| Formula | Space group | Case | Method | Remark | Result |
|---|---|---|---|---|---|
| cubic tungsten dioxide (WO2) | Fm-3m, #225 | +1% biaxial strain in the (001) plane | HSE06 hybrid DFT | - | density of states within about 0.2 eV of the Fermi level 0.560 states/eV per atom; mean Fermi velocity 2.125 10⁵ m/s; energy relative to the unstrained cell -37.56 meV/atom; mean in-plane stress, positive in tension -8.006 GPa |
| tetragonal MgLa2Y | I-4m2, #119 | - | HSE06 hybrid DFT | doubtful: the average over energy may be far from the value at the Fermi level itself, and can even change the other way | density of states within about 0.2 eV of the Fermi level 1.178 states/eV per atom |
| rhombohedral ScSnO2 | R-3m, #166 | - | HISS+SOC | - | density of states within about 0.2 eV of the Fermi level 0.101 states/eV per atom |
| hexagonal ZrAuIn | P63/mmc, #194 | - | r2SCAN+rVV10 | - | density of states within about 0.2 eV of the Fermi level 0.314 states/eV per atom |
| rhombohedral Si4GeSn3 | R3m, #160 | +1% biaxial strain in the (0001) plane | TM | - | density of states within about 0.2 eV of the Fermi level 0.168 states/eV per atom |
| rhombohedral In5AsSb4 | R3m, #160 | on the lattice of Ga5AsSb4 | r2SCAN+SOC | - | density of states within about 0.2 eV of the Fermi level 0.014 states/eV per atom |
| InSc3Ag2 | P4/mmm | - | r2SCAN meta-GGA | - | density of states within about 0.2 eV of the Fermi level 0.722 states/eV per atom |
| tetragonal TiW2Pt2Al3 | P4mm, #99 | - | HSE06 hybrid DFT | - | density of states within about 0.2 eV of the Fermi level 0.329 states/eV per atom |
| trigonal Co7Al2 | P-3m1, #164 | - | HSE03 | - | density of states within about 0.2 eV of the Fermi level 0.332 states/eV per atom; spin polarisation near the Fermi level -28.37 %; largest spin moment on one atom 2.300 μB |
| trigonal In2AlP2Sb | P3m1, #156 | - | r2SCAN+SOC | - | density of states within about 0.2 eV of the Fermi level 0.020 states/eV per atom |
| trigonal W3VN4 | P3m1, #156 | - | r2SCAN meta-GGA | - | density of states within about 0.2 eV of the Fermi level 0.609 states/eV per atom; spin polarisation near the Fermi level 27.32 %; largest spin moment on one atom 0.881 μB |
| Nb4Pt | R-3m | - | HSE06 hybrid DFT | - | density of states within about 0.2 eV of the Fermi level 0.754 states/eV per atom |